Simulation summary

According to HSE06 hybrid DFT, a magnesium-for-indium substitution in bixbyite indium oxide (charge +1, spin 1, on the In site with 6 O at a mean 2.19 Å, about C1 symmetry, nucleus: In with 6 O at 2.12 to 2.32 Å, 4.28 Å from the atom with the most spin) (remark: a lower, rearranged state exists; the isotropic part lacks core polarization) has an A(¹¹⁵In) principal value (smallest in magnitude) of -58.9 MHz, a principal ¹¹⁵In hyperfine coupling constant of intermediate magnitude of -63.3 MHz and an A(¹¹⁵In) principal value (largest in magnitude) of -64.1 MHz.
According to scalar-relativistic CCSD(T), a neutral F atom interacting with a neutral Al atom in vacuum (lowest electronic state found, spin-unrestricted) (remark: unlike r2SCAN's) has a twice the total spin projection (2S_z) at 0.1 Å of 4.
According to r²SCAN+rVV10//rev-vdW-DF2, the elementary step AlH(CH3)F* + * → AlH(CH3)* + F* on RuAl(100) with Al termination (remark: this method puts whole depositions too far uphill) has a reaction energy E_rxn, non-interacting separate adsorbates of 0.98 eV.
At the HSE06 hybrid DFT level, the divacancy in diamond-cubic germanium (at the measured lattice, charge -2, spin 1, about C2h symmetry, nucleus: Ge with 4 Ge at 2.45 to 2.49 Å, 4.41 Å from the atom with the most spin, mean of 2 alike) (remark: the ground state is unsure; probably depends on the cell's size; the isotropic part lacks core polarization) shows an a_iso(⁷³Ge) of -5.48 MHz and a ⁷³Ge axial hyperfine parameter b (defined by A∥ = a + 2b) of -0.21 MHz.
At the r²SCAN-D4//ωB97X-D3(BJ) level, the gas-phase dissociation TaEtCl4 → TaCl4 + C2H5 (remark: not checked against measurements) shows a 0 K bond dissociation energy of 2.11 eV.
According to a mean-field microkinetic model on r²SCAN+rVV10//rev-vdW-DF2 (worse than guessing on published processes), thermal ALD of Al3Ti on Al-terminated Al3Ti(110) from Ti(CH3)2Cp2, then Al(CH3)3, then H2 (doses: 10 Pa for 2 s then 100 Pa for 10 s then 100 Pa for 10 s, with 5 s purges) (remark: this model missed its lab check; the model has no sink for the precursor's carbon, so any that stays limits growth; saturation is unsure, as dense layers rebuild the surface; no growth of Al3Ti, with solid C favoured; that may be false, as this functional puts deposition too far uphill; the co-reactant alone keeps depositing its own metal; not yet steady) has a net Al GPC at 300 °C of 0.74 atoms/nm² and a net Ti GPC at 300 °C of 0.00 atoms/nm².
At the r²SCAN+rVV10//rev-vdW-DF2 level, the reaction N2H4* → 2 NH2* on Rh(111) precovered with 1.9 acac per nm² (1.57 nm² cell, acac: acetylacetonate) (remark: not checked against measurements; the slab's lower magnetic state isn't used) shows a reaction energy E_rxn, non-interacting separate adsorbates of -0.94 eV.
At the PBE0-D3(BJ) level, the gas-phase reaction TeH(nPr) → TeH + nPr shows a reactant Te-C distance to the leaving group of 2.157 Å, a total Wiberg-Mayer bond order to the dissociating ligand of 0.98, a relaxed force constant of the breaking bond of 199 N/m, a net Bader charge on the leaving group in the reactant of -0.16 e and an electronic bond dissociation energy without fragment relaxation of 277 kJ mol⁻¹.
At the r²SCAN ΔSCF on r²SCAN+rVV10 geometries level, a Cl atom (bonded to Zn, and to Zn of the surface) of intact adsorbed ZnCl2 on amorphous InGaZnO4 with 6.9 OH per nm² (coverage 0.86 per nm²) (remark: its lab check passed, but had no case like this; one small patch, and a learned potential made the glass; the surface is metastable, as it has a lower form; a bond of the surface opens) shows a Cl 2p3/2 BE (vs. E_vac of the adsorbate-free surface, one-point calibration to experiment) of 203.94 eV.
According to ωB97M-V//ωB97X-D3(BJ), the fragmentation of gaseous WO2Cl2⁺ to WO2Cl⁺ and a neutral Cl atom (remark: not checked against measurements) has a dissociation energy D_0 of 2.65 eV.
At the r²SCAN on HSE06 geometries level, an interstitial platinum atom in α-quartz silica in P3_221 (charge -1, spin 1/2, about C1 symmetry, nucleus: O with 2 Si at 1.62 to 1.63 Å and 1 Pt at 2.34 Å, 2.34 Å from the atom with the most spin) (remark: this charge is never the stable one) shows a ¹⁷O quadrupolar coupling constant CQ of -5.18 MHz and a net spin within the atom's Voronoi cell of 0.035 electrons.
According to r²SCAN-D4//ωB97X-D3(BJ), the gas-phase dissociative electron attachment e⁻ + i-Si4H10 → Si(SiH3)3⁻ + H (remark: not checked against measurements) has a thermochemical threshold at 0 K of 1.03 eV.
At the r²SCAN+rVV10 level, Li adatom on free-standing graphene with a 21.8° tilt grain boundary of pentagon-heptagon pairs (where it lands, in a periodic sheet of 96 atoms) shows a work function on the side with the atom of 3.61 eV.
At the HSE06 on r²SCAN geometries level, the 102 O atoms in amorphous 4:1:1 indium-gallium-zinc oxide (defect-free, quenched sample 4) (remark: such values missed their lab check; a learned potential made the glass) shows an all-site mean magnitude of C_Q (e²qQ/h) for ¹⁷O of 3.12 MHz, a mean absolute ¹⁷O C_Q of the 25 OM3 sites (M = metal) of 4.70 MHz and a mean absolute ¹⁷O C_Q of the 77 OM4 sites (M = metal) of 2.61 MHz.
According to r2SCAN meta-GGA, an O atom (of a hydroxyl; neighbours Ga at 1.85 Å (which has 5 O), Ga at 2.04 Å (5 O); H at 0.982 Å; 0.98 Å from the defect) at interstitial H (charge +1; as a hydroxyl; nearest metals Zn at 2.4 Å, Ga at 2.4 Å, Ga at 2.5 Å, Ga at 2.5 Å and Zn at 2.6 Å) in amorphous 1:3:6 indium-gallium-zinc oxide (remark: not checked against measurements; a learned potential made the glass; includes a lasting rearrangement of the glass; without the cell's charged background, about 0.2 eV higher per unit of positive charge; with the core hole its sign may differ) has an O 1s binding energy shift in the initial-state approximation, relative to the O mean in the pristine film of 0.36 eV and an initial-state oxygen 1s core-electron binding energy minus that of the same atom without the defect of 0.44 eV.
According to scalar-relativistic CCSD(T), a neutral Cs atom interacting with a neutral Pt atom in vacuum (lowest electronic state found, head-on collision, by centre-of-mass energy) (remark: not checked against measurements; lacks spin-orbit coupling, which matters here) has an apsis of the collision at 1 eV of 1.972 Å, an apsis of the collision at 3 eV of 1.892 Å, an apsis of the collision at 10 eV of 1.732 Å, an apsis of the collision at 30 eV of 1.530 Å and an apsis of the collision at 100 eV of 1.273 Å.
At the PBE0-D3(BJ)//ωB97X-D3(BJ) level, the product complex of the gas-phase silylation Ir(EtCp)(cod) + SiH4 → Ir(SiH3)(cod) + EtCpH (singlet; EtCpH: 1-ethylcyclopentadiene, cod: 1,5-cyclooctadiene) (remark: not checked against measurements) shows a 298 K enthalpy referenced to the isolated reactants of -20.3 kJ mol⁻¹.
According to HSE06-D3(BJ)//r²SCAN+rVV10, the reaction O-H* + SiH(NMe2)3 → O-SiH(NMe2)2* + HNMe2 (first ligand exchange) on hydroxylated ZrO2 (monoclinic) (-111), 4.5 bridging OH/nm^2 (1.33 nm² cell) (remark: r2SCAN+rVV10 missed its lab check on barriers) has a transition-state energy relative to the separated reactants of -0.78 eV, a reverse barrier height with respect to the products in their adsorbed state of 0.73 eV and an overall energy barrier including desorption (largest rise from any state to a later one) of 0.61 eV.
At the HSE06-D3(BJ)//r²SCAN+rVV10 level, the reaction Zn(NH3)* + NH3(g) → Zn(NH3)2* at a top Zn atom (originally bonded to 5 F) on ZnF2(110) (1.65 nm² cell) (remark: not checked against measurements; a state may be metastable) shows an energy of reaction for ligand uptake of -0.29 eV.
At the PBE0-D3(BJ)//ωB97X-D3(BJ) level, gaseous SiH2F (name: fluorosilyl radical) (remark: this method's mean absolute error is over its lab check's limit) shows an EA_adiab of 1.38 eV.
According to RPBE//rev-vdW-DF2, HCOO(ads) → HCO(ads) + O(ads) on the Ir(211) surface has an ETS − EIS, with the adsorbed reactant as initial state of 1.56 eV.
At the HSE06 on r²SCAN geometries level, a Ga atom (neighbours O at 1.86, 1.88 and 1.88 Å; nearest metal Ga at 3.08 Å; 1.76 Å from the defect) with the most spin in its sphere at an O vacancy (charge +1; the missing O was bonded to 4 Ga; nearest metals Ga at 1.8 Å, Ga at 2.2 Å, Ga at 2.2 Å, Ga at 2.3 Å and Ga at 3.4 Å) in non-crystalline Ga2O3 (remark: a learned potential made the glass; this form is never the stable one in HSE06) shows a s-channel spin population in the atom's projector augmented-wave sphere of 0.156 electrons, a p-orbital spin population in the atom's PAW sphere of 0.130 electrons and a local d spin magnetization in the PAW sphere of 0.006 electrons.
At the a collision-limit estimate on r²SCAN-D4//PBE0-D3(BJ) level, the gas-phase reaction MoOF3 → MoOF2 + F (remark: not checked against measurements) shows a maximum possible log10 k∞ at 200 °C, k∞ in s⁻¹ of -35.4, a maximum possible log10 k∞ at 300 °C, k∞ in s⁻¹ of -26.3 and a maximum possible log10 k∞ at 400 °C, k∞ in s⁻¹ of -19.9.
At the r2SCAN meta-GGA level, a Zn atom (bonded to 4 O; 3.30 Å from the defect) at an O vacancy (charge +2; the missing O was bonded to 2 In and 2 Zn; nearest metals Zn at 2.3 Å, In at 2.6 Å, Zn at 2.8 Å, In at 2.8 Å and Ga at 3.1 Å) in amorphous 5:1:3 indium-gallium-zinc oxide (remark: such values missed their lab check; a learned potential made the glass; includes a lasting rearrangement of the glass) shows a zinc-67 quadrupolar coupling C_Q of -21.3 MHz and an asymmetry parameter of the nuclear quadrupole interaction of 0.56.
According to r2SCAN meta-GGA, a Ga dangling bond (backed by three As) near the interface of HfO2 on GaAs(110) (1.0 Å into the GaAs from interface 2, the lower (110) face of GaAs against HfO2, total charge 0, reaction: Ga• + H2 → Ga-H + H) (remark: one path at one site in one model; the released atom ends up bonded, not free; not checked against measurements) has an activation energy of the forward reaction of 0.53 eV, an energy of the transition state relative to the final state of 0.58 eV and an energy of reaction (final minus initial state) of -0.05 eV.
At the DD-r²SCAN level, O on C's site in 3C-SiC in F-43m (in its lowest form at each charge) (remark: not checked against measurements) shows an isotropic elastic dipole in charge state +1 with the Fermi level at the VBM (positive for lattice expansion) of -1.6 eV.
At the HISS level, vacant O site near the boundary between non-crystalline HfO2 and non-crystalline InGaZnO4 (4.1 Å into the amorphous InGaZnO4 from interface 2, at a site bonded to 1 Ga + 3 In) (remark: one site in one model; one charge is only metastable; the glass itself may hold the carrier; the defect moves or rebonds away from this site; a nearby site is lower; a lower state of another sort isn't counted; a lower structure may be missing; the same calculation in HSE06 missed its lab check) shows a thermodynamic charge-state transition energy (+2/+1) measured from the valence band top of amorphous InGaZnO4 of 4.20 eV and a thermodynamic charge-state transition energy (+2/0) measured from the valence band top of amorphous InGaZnO4 of 3.69 eV.
At the transition-state theory on r²SCAN+rVV10 level, the reaction Si-O + HF → Si-F + H-O of one molecule with one Si-O bond in P2O5-SiO2 glass with an atomic ratio Si:P of 8:1 (model composition Si32P4O74) (at one 1.63 Å bond picked for a low product, with the attacked Si bonded to 4 O, and the leaving O to 2 Si at an angle of 156° to the bond) (remark: not checked against measurements; the glass is a bond-switching model; no tunnelling or back reaction) shows a log10 of the attempt frequency in s⁻¹ at 25 °C, including the zero-point energy factor of 13.8, a log10 of the rate constant in s⁻¹ from the pre-reaction complex at 400 °C of 5.0, a base-10 logarithm of the per-bond reaction rate in s⁻¹ under equilibrium with the gas phase (p = 1 bar, T = 400 °C) of -2.4, a log10 of the attempt frequency in s⁻¹ at 400 °C, including the zero-point energy factor of 13.1, a log10 of the rate constant in s⁻¹ from the pre-reaction complex at 900 °C of 8.2 and a base-10 logarithm of the per-bond reaction rate in s⁻¹ under equilibrium with the gas phase (p = 1 bar, T = 900 °C) of 0.9.
At the HSE06 on r²SCAN geometries level, an O atom (bonded to 2 Ga and 1 Zn; 2.96 Å from the defect) at an O vacancy holding one H (charge -1; as H on metal; the missing O was bonded to 3 Ga; nearest metals Ga at 1.9 Å, Ga at 1.9 Å, Ga at 2.3 Å, Zn at 3.2 Å and Ga at 3.3 Å) in amorphous Ga-Zn-O with Ga:Zn = 2:1 (remark: such values missed their lab check; a learned potential made the glass; metals trap two of the electrons, and in HSE06 such forms are almost never as stable as charge +1) shows a NQCC C_Q for ¹⁷O of 6.15 MHz.
At the optB88-vdW//rev-vdW-DF2 level, the reaction SiHCH3* → SiCH3* + H* on Ru/Si-terminated CsCl-type RuSi(110) (remark: not checked against measurements) shows a reaction energy E_rxn, non-interacting separate adsorbates of 0.04 eV.
At the B2GP-PLYP-D3(BJ)//ωB97X-D3(BJ) level, the gas-phase dissociative ionization e⁻ + Ir(PMe3) → Ir⁺ + PMe3 + 2 e⁻ (remark: not checked against measurements; a ground state's spin is unsure) shows a thermochemical threshold at 0 K of 11.83 eV.
According to r²SCAN+rVV10, a Ga atom (in C2H6Ga; bonded to 2 C, and to Si of the surface) of reacted GaMe3 (split into C2H6Ga (on Si) and CH3 (on Si)) on Si(100)-(2×1), with one H on each dimer atom (coverage 0.85 per nm²) (remark: other products may be lower) has a distance from Ga to its nearest bonded C neighbour of 1.96 Å, a d_max(Ga–C) of 1.97 Å, an interatomic distance of the Ga-Si bond (adsorbate to substrate) of 2.41 Å and a z − z(top heavy atom of the adsorbate-free surface) of 2.5 Å.